DFT results

oxygen interstitial (O_i) in a-In-Ga-Zn-O with In:Ga:Zn = 10:1:1, relative to (1/2)O₂ with EF at the CB minimum, site whose relaxed q = 0 state is a peroxy group, bonds in Å: first O to Ga 1.87 and In 2.24, second O to In 2.21 and 2.30 | hybrid DFT (HSE06) (remark: a learned potential made the glass; not checked against measurements, and a related check on crystals missed; a single hole may be bound too weakly; one site in one model) | defect formation energy, q = -1 1.32 eV